- La2SiO5 (lanthanum monosilicate) [C2/c], +1.5% biaxial strain in the (001) plane: DFT (r2SCAN) (remark: without LO-TO splitting) highest Γ-point phonon frequency 934 cm-1